Calculated properties

Compound	Symmetry	Case	Method	Remark	Result
solid Ti(C18H15As)2Cl4 (C18H15As has SMILES c1ccc([As](c2ccccc2)c2ccccc2)cc1)	-	P-1 molecular solid, Z(prim) = 1, ordered approximant of a disordered structure	rev-vdW-DF2	-	mean bond length ⟨d(Ti–Cl)⟩ 2.293 angstrom; mean bond length ⟨d(Ti–As)⟩ 2.755 angstrom; closest intermolecular C···H contact 2.61 angstrom; closest intermolecular Cl···H contact 2.77 angstrom; smallest intermolecular H–H separation 2.20 angstrom
amorphous Ga-Zn mixed oxide with a molar Ga-to-Zn ratio of 5:1	-	Ga atom (bonded to 5 O; 3.15 Å from the defect) at interstitial H (charge +1; as a hydroxyl; nearest metals Ga at 2.3 Å, Ga at 2.4 Å, Ga at 2.6 Å, Zn at 2.6 Å and Ga at 3.1 Å)	HSE06 on r2SCAN geometries	such values missed their lab check; a learned potential made the glass	⁷¹Ga C_Q -12.1 MHz
amorphous Si3N4 with 4.3 NH2 and 4.3 NH per nm²	-	etch step (*N)SiF3 + HF(g) + HF(g) → *NH + HF(g) + SiF4(g) (HF breaking the last Si-N back bond, with a second HF as the proton's relay; once the site has reacted with 2 HF), one Si at the site coordinated before the step to F at 1.58, 1.58 and 1.58 Å and N at 1.67 Å, 1.16 nm² simulation cell	ωB97M-V//r2SCAN+rVV10	not checked against measurements; its edge-sharing tetrahedra may be unusually reactive; one patch of a glass that a learned potential made; one site of one small amorphous model; the surface is metastable, as it has a lower form	ΔE (separated reactants → separated products) -0.10 eV; reaction energy to the adsorbed products, referenced to the separated reactants, excluding desorption -1.08 eV; combined desorption energy of the two gas-phase products 0.98 eV
h-BN	P63/mmc	O on N's site next to Si on B's site, at the measured lattice, charge -1, spin 1/2, about C1 symmetry	HSE	this charge is never the stable one	summed spin population Σρ(B) 0.30 electrons; summed spin population Σρ(N) 0.14 electrons; summed spin population Σρ(O) 0.08 electrons; summed spin population Σρ(Si) 0.49 electrons
ligand dissociation AlH2(N(CH3)2)* → AlH2* + N(CH3)2* on the Al/Ru-terminated (110) facet of RuAl	-	-	harmonic transition-state theory on RPBE//rev-vdW-DF2	-	log10(k1/s⁻¹), forward step, T = 200 °C -5.8; log10(k1/s⁻¹), forward step, T = 300 °C -2.8; log10(k1/s⁻¹), forward step, T = 400 °C -0.8; log₁₀(k_−1/s⁻¹), reverse step, per site with θ = 1 for each reacting adsorbate, T = 300 °C 10.6; log10 of the reactive sticking probability at 300 °C 0.0
RuSi	Pm-3m	freestanding 1.44 nm thick membrane with (110) surface orientation, made, 7-atomic-layer-thick film	PBEsol on rescaled r2SCAN geometries	not checked against measurements	per-atom excess energy E_exc vs. bulk (0 K) 0.204 eV/atom; surface excess energy based on nominal area at 0 K 1.91 J/m²
reaction Ir(cod)(Cp)* → Ir(cod)* + (Cp)* on Ir(111) precovered with 7.4 O per nm²	-	1.61 nm² cell, cod: 1,5-cyclooctadiene	harmonic transition-state theory on RPBE//rev-vdW-DF2	any barrier to entering the layer is left out; DFT didn't follow the whole path; may be too fast, as any rise to the separated fragments isn't counted	base-10 logarithm of the reaction probability per incident gas molecule at 300 °C, if not blocked by the layer -27.5
pristine Al(111)	-	ordered monolayer of the amine C6H7N (R-NH2 → RNH2*, R = phenyl), 1-molecule cell, 3.63 molecules/nm²	rev-vdW-DF2	not checked against measurements; a thicker slab binds a little more weakly	reaction energy per molecule relative to the uncoated surface and gas-phase molecules (negative = favorable) -0.83 eV; area-normalized reaction energy with respect to the uncoated substrate and the vapor (negative values favorable) -3.0 eV/nm²
first reaction intermediate as water cleaves the Si-N bond of Si(NH2)2(OH)-NHSiH3 (a Si₃N₄ cluster model) in aqueous solution	-	6 further explicit waters, in pure water, associative path; at this point: adduct	B3LYP-D4/C-PCM	-	r(Si–N_leaving) 1.741 angstrom
amorphous SiO2 with 4.1 F per nm²	-	C atom (bonded to H, 2 C and Hf; one of 5 alike) of intact adsorbed HfCp(NMe2)3, coverage 0.69 per nm²	r2SCAN ΔSCF on r2SCAN+rVV10 geometries	not checked against measurements; one small patch, and a learned potential made the glass; the surface is metastable, as it has a lower form	C 1s core-level shift with respect to C bound to H, 2 C and Hf in gas-phase CpHf(NMe2)3 0.50 eV; initial-state part of the C 1s shift (relative to C bonded to H, 2 C and Hf in gaseous HfCp(NMe2)3) 1.10 eV; core-hole screening contribution to the C 1s shift relative to C bonded to H, 2 C and Hf in gaseous (C5H5)Hf(NMe2)3 -0.60 eV
the aqueous cleavage of the Si-O bond of Si(OH)2-O in the ring Si(OH)2O(SiH2O)2 (a cluster model of strained SiO2) by HF with HCl	-	3 further explicit waters, etchant at 1 mol/L, its parts already together, associative path	PBE0-D3(BJ)/SMD//B3LYP-D4	this method missed its lab check; in ωB97M-V/SMD it lies below a neighboring minimum, so is no barrier from that side; the vibrations don't confirm a saddle	G(TS2) − G(separated reactants) for H transfer at 25 °C 46.9 kJ mol⁻¹
pristine (10-10) surface of wurtzite ZnO	-	ordered monolayer of the phosphonic acid C6H7O3P (R-PO(OH)2 → RPO3H* + H*, R = phenyl, H* on a surface anion), 1-molecule cell, 2.98 molecules/nm²	rev-vdW-DF2	-	mean number of adsorbate–substrate bonds 2 per molecule; average O(molecule)–Zn(surface) bond distance 1.96 angstrom
ZrSiO4	I41/amd	interstitial Mn, in the lowest form on its migration path	HSE	the supercell may bias an open shell's anisotropy; not checked against measurements	P_min (q = +3, EF at VBM), lowest principal value of the elastic dipole tensor Pij (P > 0 for expansion) 12.2 eV; elastic dipole tensor, middle principal component, q = +3, EF at VBM, positive if the defect expands the lattice 14.3 eV; largest principal elastic dipole component, q = +3, Fermi level referenced to and set at the VBM (positive sign for lattice dilation) 21.0 eV
O interstitial near the Al2O3/GaN(0001) interface	-	0.1 Å into the amorphous Al2O3 from interface 2, the N face, (000-1), of GaN against Al2O3, bonded to 3 Al at charge 0, bonded to 3 Al at charge -2, Fermi level at the VBM of GaN, against O2 molecules	r²SCAN	one site in one model; includes a wider rearrangement of the stack; the defect moves or rebonds away from this site; not converged with the cell's size; its depth differs with its charge; not checked against measurements	E^f (q = -1) 1.54 eV; E^f (q = -2) 2.17 eV
the aqueous cleavage of the Y-O bond of Y(OH)2(H2O)-OSi(OH)3 (a cluster model of a silicate of Y) by F⁻	-	3 further explicit waters, etchant at 1 mol/L, a path on which the metal first binds the new group	r2SCAN-D4/SMD//B3LYP-D4	this method missed its lab check; the change with temperature is unreliable; the metal has fewer neighbors than in many solids, so may react far more easily than its film; the metal may hold too few waters; ωB97M-V's barriers on metals are below measured ones; forms with a further bridge, which can be much lower, were left out	common logarithm of the transition-state theory (TST) rate per bond per second in 1 molar etchant at 80 °C 8.6
free-standing (111) slab of monoclinic (P21/c) Hf0.5Zr0.5O2 with 5 cation layers	-	alternating Hf and Zr planes, 1 × (2 N substituted for 3 O) per 49 Å² cell on each surface	r2SCAN+rVV10	not checked against measurements	relative change in interlayer spacing from the bulk value for cation layers 1 and 2 (layer 1 at the face with the higher vacuum level) -0.8 %; relative change in interlayer spacing from the bulk value for cation layers 2 and 3 (layer 1 at the face with the higher vacuum level) 0.1 %; relative change in interlayer spacing from the bulk value for cation layers 3 and 4 (layer 1 at the face with the higher vacuum level) 0.1 %; relative change in interlayer spacing from the bulk value for cation layers 4 and 5 (layer 1 at the face with the higher vacuum level) -0.9 %
Si3Ge in the P-4m2 structure with 0.521% substitution of Si by Sb (1.9×10²⁰ cm⁻³)	-	ordered (non-random) alloy, ordered array of neutral dopants, site adjacent to 2 Si and 2 Ge atoms, undoped-host r2SCAN cell, site point group C2v, SOC off	r²SCAN	not checked against measurements; another form is close in energy, and other methods may prefer it	number of free electrons per dopant atom 1
TaN	P-62m	solute Ag atoms, rich limits from the elemental reference phases or the onset of spontaneous vacancy formation, neglecting secondary compound phases	PBEsol on r2SCAN geometries	not checked against measurements; may not be converged with the cell's size; this route is in doubt	activation energy for interstitial diffusion at equilibrium under Ta-rich conditions, referenced to the most stable site 8.34 eV; activation energy for interstitial diffusion at equilibrium under N-rich conditions, referenced to the most stable site 11.03 eV
In2O3 (bixbyite), (111) surface, no adsorbates	-	ligand transfer O* + SOF2 → O-SOF* + F*, which hands F to a top In atom (originally bonded to 5 O), surface unit cell of 1.78 nm²	transition-state theory on ωB97M-V//r2SCAN+rVV10	not checked against measurements; a higher saddle may lie on the way; a ligand has nearly transferred in the adsorbed state	log10 of the kinetic constant in s⁻¹ for the adsorbed molecule passing over the barrier at 150 °C -0.2; log10 of the kinetic constant in s⁻¹ for the adsorbed molecule passing over the barrier at 250 °C 2.4; log10 of the kinetic constant in s⁻¹ for the adsorbed molecule passing over the barrier at 350 °C 4.1
substitutional Sc on the Zn site at the 180° domain wall lying in the (21-30) plane of wurtzite ZnO	-	kinked IDB*, kink spacing 2½ cells, migrating by kink motion, charge state +1, one defect per 89 Å² of wall	PBEsol on r2SCAN+rVV10 geometries	not checked against measurements; uncorrected for its images' field, which can attract the wall	barrier to the wall stepping through the defect in the more favorable direction 0.208 eV; Ea for the wall step through the defect, harder direction 0.208 eV; maximum cumulative energy rise as the domain wall passes the defect, easier direction 0.543 eV; Ea for domain-wall motion past the defect (overall, hard direction) 0.543 eV
ligand substitution reaction [Al(H2O)6]³⁺ + C6H15NO3 → [Al(C6H15NO3)(H2O)5]³⁺ + H2O in water	-	ligand, in any protonation state: triethanolamine	LC-ωPBE-D3(BJ)/SMD//B3LYP-D4 with no outer waters	the same calculation in ωB97M-V/SMD missed its lab check; the method's mean absolute error on like measurements is 10.4 log units	log stability constant (log₁₀ K) at 25 °C 14.6
amorphous Al2O3 with 7.2 F per nm²	-	surface O atom (bonded to 3 Al, and to Ga of the adsorbate; 2.0 Å below the adsorbate-free surface's top heavy atom) beside intact adsorbed GaEt3, coverage 0.90 per nm²	HSE06 ΔSCF on r2SCAN+rVV10 geometries	its lab check passed, but had no case like this; one small patch, and a learned potential made the glass; the surface is metastable, as it has a lower form; a bond of the surface opens	binding energy Eb of the oxygen 1s level with respect to the vacuum level of the surface without adsorbates (calibrated to one measured line) 538.51 eV; XPS chemical shift of O 1s from the substrate component 0.79 eV
Ru(0001), with a quarter layer of O in hcp hollows (2×2)	-	band of the symmetric Ru-O stretch of O bonded to three Ru (4 modes per cell), 1.0 nm² cell	r2SCAN+rVV10	-	mean length of the bonds involved in the stretch 2.004 angstrom; Cartesian spring constant between the bonded atoms along the internuclear axis 8.8 eV/Å²
near-interfacial V_Si center in a Si2N2O-on-Si(001) stack	-	interface 1, 3.5 Å deep in Si, site with Si coordination number 4, μe at the VBM of Si, Si as the atomic reservoir	HSE	one site in one model; a nearby site is lower; a lower state of another sort isn't counted; a broken-symmetry spin state; not checked against measurements	E^f (q = +2) 4.51 eV; E^f (q = -1) 5.05 eV
a-InGaZnO4 (6.9 OH/nm²)	-	O atom (in C5H8InO3; bonded to H and In, and to In of the surface; donating an H bond to O) of the adsorbed product of the step O-In(acac)2* + H2O → O-In(OH)(acac)* + Hacac (earlier: In(acac)3 binds at O-H and loses acac as Hacac), coverage 0.86 × 10¹⁴ cm⁻²	HSE06 ΔSCF on r2SCAN+rVV10 geometries	not checked against measurements; one small patch, and a learned potential made the glass; the surface is metastable, as it has a lower form; the product may have lower forms	O 1s CLS relative to O coordinated to 2 H in an isolated H2O molecule -4.37 eV
ZrC	Fm-3m	substitutional Pt on the Zr site (Pt_{Zr})	PBEsol on r2SCAN geometries	not checked against measurements	solution energy of Pt relative to bulk Pt and bulk Zr 5.01 eV
antiferrodistortive SrTiO3	-	substitutional Co on the Ti site (Co_{Ti}), q = 0, S = 1/2, approximately C1 symmetry	r2SCAN on HSE06 geometries	some of the distortion may be the host's own	summed spin population Σρ(Co) 0.83 electrons; summed spin population Σρ(O) 0.18 electrons; summed spin population Σρ(Sr) 0.01 electrons; summed spin population Σρ(Ti) -0.02 electrons
amorphous In-Zn oxide (In:Zn = 2:1)	-	O atom (bonded to 2 In and 2 Zn; 2.96 Å from the defect) at interstitial H (charge -1; as H on metal; nearest metals In at 1.9 Å, In at 2.0 Å, In at 2.2 Å, In at 3.0 Å and Zn at 3.3 Å)	r²SCAN	such values missed their lab check; a learned potential made the glass; usually not the lowest form at this charge; includes a lasting rearrangement of the glass	¹⁷O quadrupolar coupling constant C_Q -2.43 MHz; asymmetry ηQ of the quadrupole coupling tensor 0.56
aqueous conversion of [Ru(SO4)(OH)(H2O)4]⁻ (octahedral, singlet, ligand bound by 1 sulfuryl O) to [Ru(SO4)(OH)(H2O)3]⁻ (octahedral, singlet, ligand bound by 2 sulfuryl O)	-	balanced by liquid water; ligand, in any protonation state: sulfate	ωB97M-V/SMD//B3LYP-D4 with no outer waters	not checked against measurements	standard Gibbs energy change at 25 °C 18.9 kJ mol⁻¹
Si on C's site near the interface of nitrided SiO2 on the polar faces of 4H-SiC	-	3.1 Å into the 4H-SiC from interface 2, the C face, (000-1), of 4H-SiC against nitrided SiO2, at a site bonded to 4 Si	HISS	one site in one model; includes a wider rearrangement of the stack; not converged with the cell's size; the same calculation in HSE06 missed its lab check	position of the +4/+1 charge transition level relative to the valence-band maximum of 4H-SiC 0.45 eV
SiO2/Si0.5Ge0.5(001) system with the in-plane lattice parameter fixed to that of Si	-	Si atom (bonded to 1 O at 1.68 Å, 1 Ge at 2.41 Å and 2 Si at 2.41 to 2.58 Å; 1.4 Å from the defect's centre; 0.4 Å into the Si0.5Ge0.5 from the interface) at an O vacancy (charge 0; 0.7 Å into the amorphous SiO2 from the interface) in a stack	HSE06 ΔSCF	atoms' shifts narrowly missed their lab check; one small model of the interface; the alloy is an ordered stand-in; the frozen core made Si's shifts 12% too large in test molecules	EB(Si 2p) − ⟨EB⟩(Si 2p inside defect-free Si0.5Ge0.5) 1.60 eV
O diffusion along the coincidence interface of Ir(111) with β-Si3N4(0001)	-	matched at 25:3 surface cells, rotated by 30°, Si3N4 strained by 3.2% and 3.2%	GGA-PBEsol	the same calculation in r2SCAN missed its lab check; an idealized interface; metastable, as the host can rebuild around the defect; some host atoms leave their sites in the lowest form	ΔE_seg (reference: most stable solute site in bulk Ir, negative = segregation favored) -3.86 eV